Computed values

* amorphous InGaZnO4, Ga atom (bonded to 4 O; 2.24 Å from the defect) at interstitial H (charge -1; as a hydroxyl; nearest metals Zn at 2.2 Å, Ga at 2.2 Å, Ga at 2.6 Å, Zn at 2.8 Å and In at 3.1 Å): r2SCAN (remark: such values missed their lab check; a learned potential made the glass; metals trap two of the electrons, and in HSE06 such forms are almost never as stable as charge +1; includes a lasting rearrangement of the glass) ⁷¹Ga QCC (C_Q) 6.7 MHz, quadrupole asymmetry parameter η 0.18
* non-crystalline Ga-Zn oxide of metal composition Ga:Zn = 5:1, Ga atom (bonded to 4 O at 1.81 to 1.85 Å), pristine, quenched model 2: LAK on r2SCAN geometries (remark: such values missed their lab check; a learned potential made the glass) ⁷¹Ga QCC (C_Q) 11.8 MHz
* amorphous phase of In-Ga-Zn-O with 2:3:1 cation stoichiometry, Ga atom (bonded to 4 O at 1.80 to 1.88 Å), pristine, quenched model 2: LAK on r2SCAN geometries (remark: such values missed their lab check; a learned potential made the glass) ⁷¹Ga QCC (C_Q) -15.5 MHz
* amorphous phase of In-Ga-Zn-O with 1:1:2 cation stoichiometry, Ga atom (bonded to 4 O; 3.88 Å from the defect) at interstitial H (charge +1; as a hydroxyl; nearest metals In at 2.5 Å, Zn at 2.5 Å, Zn at 2.5 Å, Ga at 2.9 Å and In at 3.2 Å): HSE06 on r2SCAN geometries (remark: such values missed their lab check; a learned potential made the glass) ⁷¹Ga QCC (C_Q) -15.7 MHz
* amorphous phase of In-Ga-Zn-O with 2:2:1 cation stoichiometry, Ga atom (bonded to 4 O at 1.81 to 1.93 Å), pristine, quenched model 1: r2SCAN with semicore states (remark: such values missed their lab check; a learned potential made the glass) ⁷¹Ga QCC (C_Q) 26.2 MHz
* amorphous In-Ga-Zn oxide (In:Ga:Zn = 1:2:1), Ga atom (bonded to 6 O at 1.93 to 2.09 Å), defect-free, quenched sample 3: HSE06 on r2SCAN geometries (remark: such values missed their lab check; a learned potential made the glass) ⁷¹Ga QCC (C_Q) 17.6 MHz
* amorphous In-Ga oxide (In:Ga = 2:1), Ga atom (bonded to 5 O at 1.88 to 2.02 Å), defect-free, quenched sample 2: r2SCAN (remark: such values missed their lab check; a learned potential made the glass; the sign means little, as η is near 1) ⁷¹Ga QCC (C_Q) 7.0 MHz, quadrupole asymmetry parameter η 0.96
* amorphous phase of In-Ga-Zn-O with 4:2:3 cation stoichiometry, Ga atom (bonded to 4 O; 2.86 Å from the defect) at an O vacancy holding one H (charge +1; as H on metal; the missing O was bonded to 1 In, 1 Ga and 2 Zn; nearest metals Zn at 1.9 Å, Zn at 2.0 Å, Ga at 2.9 Å, Ga at 3.0 Å and In at 3.7 Å): LAK on r2SCAN geometries (remark: such values missed their lab check; a learned potential made the glass; includes a lasting rearrangement of the glass) ⁷¹Ga QCC (C_Q) 20.8 MHz